r²SCAN run on Al8AuY2 [#123], recoil-free γ-ray resonance absorption by gold-197 finished: Au quadrupole splitting = 0.94 mm/s, principal component of the electric field gradient at the gold site = 8.83 ×10²¹ V/m², EFG asymmetry (Au) = 0.00
r²SCAN run on Ti3TaO8 [P2] finished: total magnetic moment per atom = 0.00 Bohr magnetons per atom
r2SCAN with HSE06 band edges run on WSb2O6 [#2], tin substituting for antimony (Sn(Sb)), 2i Wyckoff site with reduced coordinates (0.38, 0.92, 0.33) finished: ZPL for capture of a valence-band hole (initial charge state -1) = 1.23 eV, Franck–Condon shift for hole capture at charge -1 = 0.77 eV, ⟨ħω⟩ (h⁺ capture, initial q = -1) = 50 meV, ΔE_b (classical, nonradiative hole capture, q = -1) = 0.07 eV
GW (G0W0@HSE06) run on HgCu2GeTe2Se2 [#5] finished: computed minimum direct band gap = 0.54 eV
r2SCAN with HSE06 band edges run on GaZn2O2N [#36], carbon substituting for oxygen (C(O)) finished: transition level (+4/+2) above E_v = 0.76 eV, transition level (+4/+2) below E_c = 1.88 eV
r2SCAN + SOC run on MnCO7S [#11] finished: manganese orbital moment m_orb for the [1 0 0.15] spin direction = -0.018 μ_B, manganese orbital moment m_orb for the [−0.21 0 1] spin direction = -0.015 μ_B
r2SCAN+rVV10 run on Sr4S3 [R-3m] finished: total magnetic moment per atom = 0.01 Bohr magnetons per atom
r2SCAN + SOC run on FeMo2Nb3 [#65] finished: m_orb(Fe) for M ∥ a = 0.062 μ_B